DFT results

hydroxylated α-cristobalite SiO2(101) (4.9 OH/nm², single silanols), etch step (*O)3Si(SH) + HF(g) + H2O(g) → (*O)3SiF + H2O(g) + H2S(g) (HF replacing SH, with H2O as the proton's relay), in-plane cell area of 1.63 nm² by HSE06-D3(BJ)//r²SCAN+rVV10 with a CCSD(T) cluster correction (remark: not checked against measurements) => co-adsorption energy of both molecules before reaction (negative if bound) -1.13 eV, reaction energy (from the separated reactants to the separated products) -0.78 eV, reaction energy (from the separated reactants to the adsorbed products, before desorption) -1.67 eV, desorption energy of both gaseous products 0.89 eV